Calculated properties

r2SCAN+rVV10 predicts that SrSe3 (Aea2) has an energy above the convex hull of 53 meV per atom, a cohesive energy Ec of 3.65 eV atom⁻¹ and a density of 4.76 g cm⁻³.